Simulation summary

An O atom (bonded to 3 Ga at 1.88 to 1.90 Å) in amorphous ternary oxide containing gallium and zinc in a mole ratio of 2 to 1 (melt-quench model no. 7, without defects) was studied in LAK on r2SCAN geometries (remark: such values missed their lab check; a learned potential made the glass), where its quadrupole coupling C_Q of ¹⁷O equals 5.57 MHz.